At the PBEsol level, trigonal ordered InP$_{0.5}$As$_{0.25}$Sb$_{0.25}$ (space group P3m1) shows an energy of formation of -0.13 eV per atom. At the LDA level, neutral S on the Bi site ($\mathrm{S_{Bi}}$) in monoclinic ScBi$_2$S$_4$Br (space group C2/m) (calculated in a cell of 48 atoms) (remark: doubtful) shows a net spin moment of the cell of 0.000 μB and a largest spin moment on one atom of 0.000 μB. According to r2SCAN+D3(BJ)-ATM, a (010)-oriented monoclinic TiTaO$_4$ surface (space group P2/c) (thickness t = 11.3 Å) has a net moment of 0.17 μB per atom. At the r²SCAN level, trigonal Rb$_3$HCl$_2$ (space group P$\bar{3}$m1) shows a mean electron mass of 0.48 electron masses.